Calculated properties

compound  system  method  remark  result
wurtzite GaN with In on 25% of the cation sites  stress-free, one quasi-random Ga36In12N48 cell, single domain  DFT-LDA  not checked against measurements  piezoelectric constant e33 0.95 C/m²; piezoelectric constant e31 -0.52 C/m²; piezoelectric constant e15 -0.36 C/m²; e31,eff of a substrate-clamped thin film -0.80 C/m²
wurtzite Ga0.75Sc0.25N with Al on 50% of the cation sites  stress-free, one quasi-random Al24Sc12Ga12N48 cell, single domain  DFT-LDA  not checked against measurements  piezoelectric constant e33 2.17 C/m²; piezoelectric constant e31 -0.70 C/m²; piezoelectric constant e15 -0.30 C/m²; e31,eff of a substrate-clamped thin film -1.85 C/m²
manganese-doped HfO2 in the polar Pca2_1 phase, Mn on 6.25% of cation sites with compensating V_O on 3.12% of O sites  no applied stress, random alloy modelled by one Hf30Mn2O62 SQS, single-domain, axis convention: 1 the longest axis, 3 parallel to P on the fluorite-referenced branch  r²SCAN  not checked against measurements  piezoelectric constant e33 -1.05 C/m²; piezoelectric constant e31 -1.59 C/m²; piezoelectric constant e32 -1.38 C/m²; piezoelectric constant e15 -0.25 C/m²; piezoelectric constant e24 0.51 C/m²
wz-Al0.75Sc0.25N with a cation-site Y concentration of 8.33%  (0001) film, biaxial strain ε = +2%, one Al32Sc12Y4N48 quasirandom cell, no domain walls  DFT-LDA  not checked against measurements  piezoelectric constant e33 3.30 C/m²; piezoelectric constant e31 -0.80 C/m²; piezoelectric constant e15 -0.19 C/m²; e31,eff of a substrate-clamped thin film -3.41 C/m²
Zn-Zr co-doped wurtzite AlN with 4.17% Zn and 4.17% Zr on the cation sites  zero external stress, random alloy modelled by one Al44Zn2Zr2N48 SQS, no domain walls  GGA-PBEsol  not checked against measurements  piezoelectric constant e33 1.73 C/m²; piezoelectric constant e31 -0.65 C/m²; piezoelectric constant e15 -0.35 C/m²; e31,eff of a substrate-clamped thin film -1.26 C/m²
Y,Nb-codoped polar orthorhombic ZrO2 (Pca2₁) with 12.5% Y and 12.5% Nb on the cation sites  no applied stress, random alloy modelled by one Zr24Y4Nb4O64 SQS, single-domain, axis convention: 1 the longest axis, 3 parallel to P on the fluorite-referenced branch  DFT-LDA  not checked against measurements  piezoelectric constant e33 -2.01 C/m²; piezoelectric constant e31 -1.50 C/m²; piezoelectric constant e32 -1.79 C/m²; piezoelectric constant e15 -0.21 C/m²; piezoelectric constant e24 0.87 C/m²
wurtzite AlN in which Zn replaces 8.33% of the cations and O replaces 8.33% of the anions  zero external stress, random alloy modelled by one Al44Zn4N44O4 SQS, no domain walls  DFT-LDA  not checked against measurements  piezoelectric constant e33 1.58 C/m²; piezoelectric constant e31 -0.61 C/m²; piezoelectric constant e15 -0.36 C/m²; e31,eff of a substrate-clamped thin film -1.10 C/m²
HfO2 (Pca2₁) doped with C at 3.12% of the cation sublattice  no applied stress, random alloy modelled by one Hf31CO64 SQS, single-domain, axis convention: 1 the longest axis, 3 parallel to P on the fluorite-referenced branch  GGA-PBEsol  not checked against measurements  piezoelectric constant e33 -1.02 C/m²; piezoelectric constant e31 -1.40 C/m²; piezoelectric constant e32 -1.25 C/m²; piezoelectric constant e15 -0.22 C/m²; piezoelectric constant e24 0.56 C/m²